Crystal	Space group	Case	Theory	Remark	Engineering shear strain at peak shear stress [%]
Ta	Im-3m, no. 229	fully relaxed (110)[001] shear deformation	r2SCAN	not checked against measurements; in r2SCAN an instability sets in before the peak	31.5